{"formula": "Rb4KU3O12", "sg": "Im-3m", "xc": "HSE", "calculated band gap in one spin channel [eV]": 4.21}
{"formula": "Sr2CuIn8", "sg": "P4/mmm", "xc": "r²SCAN", "ε2 at 3 eV excluding the intraband (Drude) term": 6.4, "ε2 at 5 eV excluding the intraband (Drude) term": 4.3}